Simulation summary

[a mean-field microkinetic model on optB88-vdW//rev-vdW-DF2 (worse than guessing on published processes)] TiSi2 thermal ALD (TiF4 → SiCl4 → H2) on Si-terminated C54-TiSi2(111), doses: 10 Pa for 2 s then 100 Pa for 10 s then 100 Pa for 10 s, with 5 s purges (remark: this model missed its lab check; some by-products' volatility is assumed; saturation is unsure, as dense layers rebuild the surface; etching; that may be false, as this functional puts deposition too far uphill): net number of Si atoms deposited per unit area per cycle at 300 °C = -0.57 atoms/nm², net number of Ti atoms deposited per unit area per cycle at 300 °C = -0.28 atoms/nm², net number of Si atoms deposited per unit area per cycle at 400 °C = -2.5 atoms/nm², net number of Ti atoms deposited per unit area per cycle at 400 °C = -1.3 atoms/nm²
[a mean-field microkinetic model on optB88-vdW//rev-vdW-DF2 (worse than guessing on published processes)] thermal ALD of TaSi2 on Si-terminated TaSi2(10-12) using TaI5 and then SiH2I2, doses: 10 Pa for 2 s then 100 Pa for 10 s, with 5 s purges (remark: this model missed its lab check; growth from the precursor alone may be false; saturation is unsure, as dense layers rebuild the surface; no growth of TaSi2; that may be false, as this functional puts deposition too far uphill): net number of Si atoms deposited per unit area per cycle at 100 °C = 0.00 atoms/nm², net number of Ta atoms deposited per unit area per cycle at 100 °C = 0.00 atoms/nm²
[a mean-field microkinetic model on r2SCAN+rVV10//rev-vdW-DF2 (worse than guessing on published processes)] thermal atomic layer deposition of WSi2 from WCl6 followed by SiH2I2 on the Si-terminated (112) surface of tetragonal WSi2, doses: 10 Pa for 2 s then 100 Pa for 10 s, with 5 s purges (remark: this model missed its lab check; some by-products' volatility is assumed; saturation is unsure, as dense layers rebuild the surface; no growth of WSi2; that may be false, as this functional puts deposition too far uphill): net number of Si atoms deposited per unit area per cycle at 400 °C = -0.13 atoms/nm², net number of W atoms deposited per unit area per cycle at 400 °C = -0.065 atoms/nm²
[a mean-field microkinetic model on optB88-vdW//rev-vdW-DF2 (worse than guessing on published processes)] thermally activated ALD of TiSi on the (210) plane of TiSi terminated by silicon (cell edges a > c > b), dosing TiI4 and then Si2H6, doses: 10 Pa for 2 s then 100 Pa for 10 s, with 5 s purges (remark: this model missed its lab check; some by-products' volatility is assumed; no growth of TiSi; that may be false, as this functional puts deposition too far uphill): net number of Si atoms deposited per unit area per cycle at 100 °C = 0.00 atoms/nm², net number of Ti atoms deposited per unit area per cycle at 100 °C = 0.00 atoms/nm², net number of Si atoms deposited per unit area per cycle at 200 °C = 0.00 atoms/nm², net number of Ti atoms deposited per unit area per cycle at 200 °C = 0.00 atoms/nm², net number of Si atoms deposited per unit area per cycle at 300 °C = 0.00 atoms/nm², net number of Ti atoms deposited per unit area per cycle at 300 °C = 0.00 atoms/nm²